DFT results

ordered In0.5Al0.5P [P-4m2], cobalt at an interstitial site by DFT-r2SCAN (remark: a lower state may be missing) => Co local moment for q = 0 (PAW sphere) 1.04 μ_B